According to DFT-r2SCAN, an O atom (bonded to 2 In and 1 Ga at 1.86 to 2.17 Å) in non-crystalline In–Ga–Zn oxide with [In]:[Ga]:[Zn] = 2:3:1 (quenched, defect-free, sample ID 7) (remark: such values missed their lab check; a learned potential made the glass) has a NQCC C_Q for ¹⁷O of 4.53 MHz and a quadrupolar asymmetry of 0.69.
At the DFT-r2SCAN level, an O atom (bonded to 3 In and 1 Zn; 3.61 Å from the defect) at an O vacancy (charge 0; the missing O was bonded to 3 In; nearest metals In at 1.3 Å, In at 1.7 Å, In at 3.4 Å, Zn at 3.5 Å and In at 3.5 Å) in amorphous indium-zinc oxide (2:1 In:Zn) (remark: such values missed their lab check; a learned potential made the glass; the structure isn't a minimum in HSE06; it may ionize in a larger cell; includes a lasting rearrangement of the glass) shows a NQCC C_Q for ¹⁷O of -2.46 MHz and a quadrupolar asymmetry of 0.32.